First-principles data

free-standing (111) slab of monoclinic (P21/c) HfO₂ with 5 cation layers, each surface carrying 1 added HCl per 49 Å² | r2SCAN+rVV10 (remark: not checked against measurements) | specific surface energy (mean of both faces, relative to the crystal and free HCl at 0 K): 1.0 J/m^2 | excess energy over the bulk monoclinic (P21/c) polymorph and free HCl molecules at 0 K: 313.3 meV per cation | integral adsorption energy per HCl, starting from the uncovered film (negative for exothermic uptake): -2.114 eV